DFT results

orthorhombic Co3NiSi8 (Pmmm, orthorhombic), ε_biax = +3% in the (001) plane / r²SCAN (remark: doubtful: the average over energy may be far from the value at the Fermi level itself, and can even change the other way) / density of states within about 0.4 eV of the Fermi level: 0.262 states/eV per atom
cubic PtSb2 (platinum diantimonide) (Pa-3, cubic), at the lattice parameters of PtBi2 / GGA-PBEsol / density of states within about 0.4 eV of the Fermi level: 0.277 states/eV per atom
rhombohedral HfSe8TaZr2 (R3m, rhombohedral), at p = 4 GPa / GGA-PBEsol / density of states within about 0.4 eV of the Fermi level: 0.415 states/eV per atom
Hf3NbO8 (Pm-3m) / SCAN (remark: doubtful: the average over energy may be far from the value at the Fermi level itself, and can even change the other way) / density of states within about 0.4 eV of the Fermi level: 0.331 states/eV per atom
orthorhombic Al8Co3Ir5 (Amm2, orthorhombic), (100) plane strained biaxially by +2%, remaining dimensions unchanged / GGA-PBE / density of states within about 0.4 eV of the Fermi level: 0.323 states/eV per atom
Ta2NbN3 (P3), -2.4% uniaxial strain along [11-20], other dimensions held / GGA-PBEsol (remark: doubtful: the average over energy may be far from the value at the Fermi level itself, and can even change the other way) / density of states within about 0.4 eV of the Fermi level: 0.121 states/eV per atom
WMo2N3 (P-3m1), +2% uniaxial strain along [0001] / r²SCAN / density of states within about 0.4 eV of the Fermi level: 0.475 states/eV per atom / energy relative to the unstrained cell: 7.563 meV/atom / uniaxial stress, positive in tension: 12.15 GPa
spinel LiTi2O4 (Fd-3m) / PBEsol+U / density of states within about 0.4 eV of the Fermi level: 0.317 states/eV per atom